Task: estimate the r2SCAN result for NbLiCu₄ (F4̄3m).
Answer: dimensionless electron–phonon coupling λ_el-ph 0.595 and electronic mean free path at T = 300 K 2.710 nm